Simulation summary

1. tetragonal BeHgTe4Zn2 (I-4, #82), In(Zn) center (site 2 of 2), site fraction 1/10: r2SCAN calculated largest eigenvalue gap in the neighborhood of the Fermi level 1.331 eV, calculated energy gap between occupied and unoccupied states 0.000 eV
2. monoclinic CoO4V (C2/m, #12): DD-r²SCANH calculated largest eigenvalue gap in the neighborhood of the Fermi level 2.892 eV, calculated energy gap between occupied and unoccupied states 2.892 eV
3. HfSeTe (Pm): r²SCAN+D3(BJ) density of states N(E) averaged over approximately EF ± 0.4 eV 0.125 states/eV per atom
4. monoclinic ordered K0.4Li0.6I (C2/m, #12): SOGGA calculated largest eigenvalue gap in the neighborhood of the Fermi level 3.763 eV, calculated energy gap between occupied and unoccupied states 3.763 eV
5. La2Ir (P-3m1), (10-10) surface, 10.9 Å film: vdW-DF vacuum work function 1.82 eV
6. orthorhombic Ni3YZn2 (Cmmm, #65), La(Y) center, site fraction 1/6: HSE12s density of states N(E) averaged over approximately EF ± 0.4 eV 0.427 states/eV per atom
7. trigonal Sn2Ta (P3_212, #153), Ge(Sn) center, site fraction 1/18: PBEsol substitution energy -0.23 eV
8. tetragonal CNNb2Zr2 (P4mm, #99): WC density of states N(E) averaged over approximately EF ± 0.4 eV 0.738 states/eV per atom
9. tetragonal Hf3P (I-4, #82): r2SCAN lattice parameter a 10.72 Å, lattice parameter c 5.276 Å, calculated density 12.40 g/cc, average nearest-neighbour interatomic distance 2.678 Å, minimum distance between any two atoms 2.661 Å
10. monoclinic Mg7YZn5 (Cm, #8), neutral V(Zn) center (12-fold site), periodic cell with 26 atoms: r2SCAN density of states N(E) averaged over approximately EF ± 0.4 eV 0.384 states/eV per atom
11. CsCl-type CoSi: PBEsol density of states N(E) averaged over approximately EF ± 0.4 eV 0.703 states/eV per atom, spin polarisation in the vicinity of the Fermi level -35.88 %, maximum site-projected spin moment 0.485 μB
12. monoclinic ordered MoSe0.5Te1.5 (C2/m, #12), 2D sheet, layer number N = 1: r2SCAN calculated bandgap 1.24 eV
13. damiaoite (In2Pt), Sn(Pt) center, site fraction 1/8: LDA (remark: doubtful: it includes the strain energy of another functional's geometry) substitution energy 1.63 eV
14. monoclinic AlGa3In3Sb7 (Cm, #8), Sn(In) center (site 2 of 3), site fraction 1/9: BEEF-vdW (remark: doubtful: the k-mesh, or the interpolation on it, may be too coarse) substitution energy 0.36 eV
15. tetragonal Ca2Ir4P3Zn (P-4m2, #115): HSE06 density of states N(E) averaged over approximately EF ± 0.4 eV 0.306 states/eV per atom
16. tetragonal AlCuV (P4/nmm, #129): PBEsol c33 241.3 GPa, c44 101.3 GPa, polycrystalline Poisson's ratio ν (Hill average) 0.280, longitudinal wave speed cL in a polycrystal 6.543 km s⁻¹, polycrystalline transverse sound velocity 3.618 km s⁻¹, elastic-constant Debye temperature TD 509.5 K
17. K2NiF4-type CoF4K2(0 0 1) surface, thickness t = 6.5 Å: PBEsol magnetic moment per atom 0.43 μB/atom
18. rhombohedral CdMgSeTe(11-20) surface (R3m, #160), thickness t = 4.4 Å: HISS+SOC calculated bandgap 3.53 eV
19. monoclinic AlBBa2Pd6 (C2/m, #12), neutral Al(Pd) center, periodic cell with 30 atoms: PBEsol density of states N(E) averaged over approximately EF ± 0.4 eV 0.414 states/eV per atom
20. monoclinic Al4Ge2Mg2Rh (C2/m, #12), Sn(Al) center, site fraction 1/16: PBEsol lattice parameter a 5.780 Å, lattice parameter b 5.776 Å, lattice parameter c 10.17 Å, mean dopant–neighbour distance over the 11 closest atoms 2.897 Å, relative variation of the volume per atom 1.791 %
21. tetragonal Ga2NbV2 (P4/mbm, #127), neutral Vac(Ga) center, relative to the pure elements, supercell of 30 atoms: SOGGA11 (remark: doubtful: it includes the strain energy of another functional's geometry) defect formation energy 2.17 eV
22. LiNbO3-type O3TiZn (R3c, #161), Mg(Ti) center, 12.5% Mg doping: r2SCAN total magnetic moment per cell 2 μB, maximum site-projected spin moment 0.171 μB
23. orthorhombic AlLa (Cmcm, #63), Sn(Al) center (10-fold site), site fraction 1/16: vdW-DF3-opt1 density of states N(E) averaged over approximately EF ± 0.4 eV 0.754 states/eV per atom
24. Cs3MnO3 (P1): TASK maximum site-projected spin moment 3.679 μB
25. monoclinic ordered Hf0.6Ti0.4C (C2/m, #12), Ag(Ti) center, site fraction 1/6: HSE06 (remark: doubtful: it includes the strain energy of another functional's geometry) substitution energy 7.68 eV
26. Sr2CaPt7Si2 (C2/m), neutral Pt vacancy (site 2 of 3), 36-atom cell: HSE06 density of states N(E) averaged over approximately EF ± 0.4 eV 0.296 states/eV per atom
27. rhombohedral ordered BaGa0.5Al0.5 (R3m, #160), Cd(Ga) center, site fraction 1/7: r2SCAN density of states N(E) averaged over approximately EF ± 0.4 eV 0.806 states/eV per atom
28. orthorhombic Ge5Si7 (Pmm2, #25), Sn(Ge) center (site 4 of 5), 20% Sn doping: HSE06 lattice parameter a 3.959 Å, lattice parameter b 3.967 Å, lattice parameter c 16.83 Å, mean dopant–neighbour distance over the 4 closest atoms 2.559 Å, relative variation of the volume per atom 4.042 %
29. B-O5Ta2(1 1 0) surface (C2/c, #15), thickness t = 9.1 Å: rMGGAC electron affinity 3.29 eV [observed: O5Ta2 (phase not stated): electron affinity = 3.2 eV]
30. Y5AuCu4 (P4/mmm), (110) surface, 9.8 Å film: HSEsol vacuum work function 3.25 eV
31. trigonal AcBi2KLi2 (P-3m1, #164): r²SCAN+SOC directional harmonic mean hole mass ⟨1/mh*⟩⁻¹ 0.155 mₑ
32. AgFeO2, (001)-cut slab, roughly 10 angstroms thick, using the ordered phase's crystallographic axes: optPBE-vdW vacuum work function 4.59 eV